Crystal	Space group	Case	Theory	Remark	Calculated energy gap [eV]	expt.
Be2GeSiP4	I-4	-	HSE06	-	1.57	-
Cu2 P2 Th1	P$\bar{3}$m1	-	r2SCAN	-	0.24	-
Li3 Pa1 Se4	P2/c	-	HSE06	-	2.26	-
Cs1 Ga3 Te4	P2/m	-	HSE06	-	1.34	-
hafnium nitride bromide	Pmmn	-	HSE06	-	3.23	-
Cl1 F2 Pr1	P$\bar{3}$m1	-	HSE06	4f levels left out	7.07	-
V2P	Pnma	-	r2SCAN	-	0.00	-
Ba1 Hg1 Te2	P2$_{1}$/c	-	r2SCAN+rVV10	-	1.30	-
KLiAgSbS4	I-4	-	an optimally tuned hybrid with spin-orbit coupling	-	3.00	-
Be4 Cd1 Te5	Imm2	-	DD-RSH-CAM with spin-orbit coupling	-	2.40	-
Na6O(SeO4)2	Fm-3m	-	r2SCAN	-	2.16	-
zinc-blende cadmium sulfide	-	start: HSE06	G0W0 from HSE06 with spin-orbit coupling	-	2.61	band gap = 2.42 eV (sphalerite, 298 K)
ordered Sc$_{0.5}$Al$_{0.5}$N	P3m1	-	HSE06	-	4.09	-
GdBi15Te15Se16S	P1	-	HSE06	-	0.42	-
monoclinic lithium boron nitride	-	-	DD-RSH-CAM	-	5.92	-
Mg1 O6 Y2 Zr1	P2$_{1}$/c	-	HSE06	-	6.12	-
NaLi3Mo6Se6S2	R3	-	r2SCAN+rVV10	-	1.51	-
P8 Pb1 Pd4	P$\bar{1}$	-	HSE06	-	0.49	-
CALYO	Aem2	-	G0W0 with spin-orbit coupling	-	6.54	-
Ba3 Ge1 O5	I4/mcm	-	HSE06	-	4.55	-
Cs1 In1 S6 Se2 Sn3	P$\bar{3}$m1	-	HSE06	-	2.02	-
rhombohedral perovskite mercury titanate	R3c	-	HSE06	-	2.79	-
As2 S3 Sc4	P$\bar{3}$m1	-	HSE06	-	0.70	-
B37 N35	Pm	-	r2SCAN	-	1.32	-
C6 Cu1 Ge5 Mo7 Ti2	P31m	-	r2SCAN	-	0.00	-
Gd12Mg3Al10Si6O48	P1	-	r2SCAN	-	3.77	-
O1 S5 Te24 Zn30	Cm	-	HSEsol	-	1.41	-
Au3 Mn2	P4$_{1}$32	-	r2SCAN	-	0.00	-
Br12 Ge3 Sc2	Pm	-	HSE06	-	3.19	-
AgSc2Te4	R-3m	-	r2SCAN	-	0.00	-
Hg2 O7 Ta2	P3$_{1}$21	-	HSE06	-	2.34	Hg2 O7 Ta2 (Fd-3m): band gap = 1.8 eV (n-type electrode)
Ba8 O24 Ru7	P$\bar{3}$m1	-	HSE06	-	1.55	-